Ni3Ta on amorphous ZrO2 / DFT (r2SCAN) (remark: a learned potential made the glass) / Φ$_{m}$,vac (separated metal slab) 4.340 eV / work of separation with slabs frozen at the interface geometry 2.509 J m⁻²